Calculated properties

## amorphous In-Ga-Zn oxide (In:Ga:Zn = 1:2:1), Ga atom (neighbours O at 1.82, 1.83, 1.91 and 1.94 Å; nearest metal Zn at 3.16 Å), defect-free, quenched sample 4
HSE06 ΔSCF on r2SCAN geometries results
remark: not checked against measurements; a learned potential made the glass
Ga 2p binding energy relative to the average for gallium in the defect-free film: 0.33 eV

## F-terminated Si(111) (one F per top-layer Si atom), surface Si atom (bonded to 4 Si; 2.4 Å below the surface's top heavy atom; one of 9 alike)
HSE06 ΔSCF on r2SCAN+rVV10 geometries results
remark: an idealized termination
EB(Si 2p3/2) (E_vac = 0, calibrated to one experimental line): 105.90 eV
Si 2p3/2 core-level shift with respect to the substrate line: -0.28 eV

## YAl3N4 (Cm), Si on Y's site, an ordered alloy, in the growth that favours it most, with chemical potentials relative to the elements of -0.15 eV for Si and -1.69 eV for Y
r2SCAN with HSE06 band edges + a hydrogenic model with r2SCAN's band mass results
remark: the host itself is unstable; the chemical potentials are unsure; not checked against measurements
defect formation energy ΔHD,q (q = 0, EF = EV): -1.26 eV

## TaN(100) slab (cubic polymorph), initially bare, with F surface coverage of 15.6 atoms per square nanometre, surface unit cell of 0.77 nm²
r2SCAN+rVV10 results
remark: a rebuilt layer, which a real surface needn't reach; r2SCAN+rVV10's magnetism here may be an artefact; the slab may be too thin; the starting surface has a lower form
WF: 5.25 eV
Δφ vs. the unmodified surface: 2.13 eV

## the gas-phase reaction AuMe(NCMe) → AuMe + MeCN, NCMe: acetonitrile
a collision-limit estimate on CCSD(T)//PBE0-D3(BJ) results
remark: not checked against measurements
maximum possible log10 k∞ at 200 °C, k∞ in s⁻¹: 5.9
maximum possible log10 k∞ at 300 °C, k∞ in s⁻¹: 7.9
maximum possible log10 k∞ at 400 °C, k∞ in s⁻¹: 9.2

## dissociation of adsorbed CH3CCH2 into adsorbed CH2CCH2 and H on the Al/Rh-terminated RhAl(110) surface
rev-vdW-DF2 results
stretched C-H bond length in the TS geometry (bond breaking): 1.61 Å
magnitude of the imaginary frequency at the transition state in the rigid-slab approximation: 769 cm⁻¹
q_Bader(ads) at the TS: -0.87 e
zero-point energy correction to the forward activation energy: -0.13 eV

## S-site Sn in free-standing 2H-WS2 single layer
rev-vdW-DF2 results
remark: a lower bound, as the guest's own compounds aren't counted; not checked against measurements
E_form (neutral, W-rich, α-Sn reservoir): 2.00 eV
E_form (neutral, S-rich, α-Sn reservoir): 3.24 eV

## β-Si3N4, point defect Fe(i), charge -2, spin 1, about Cs symmetry, nucleus: Fe with 4 Si at 2.29 to 2.42 Å and 3 N at 2.37 to 2.45 Å, part of the defect and with the most spin
HSE06 results
remark: transition-metal guests' couplings missed their lab check; the orbital term is left out, and may be large
isotropic component of the ⁵⁷Fe A tensor: 23.7 MHz
anisotropic ⁵⁷Fe hyperfine coupling constant b (A∥ = a + 2b): 2.05 MHz